DFT results

Calculations on manganese at the silver position in rhombohedral AgNa₂SbCl₆ [R3, #146] (1/4 substitution) with LDA yield a total spin magnetic moment of the cell of 4 μB and a largest on-site spin moment of 4.519 μB.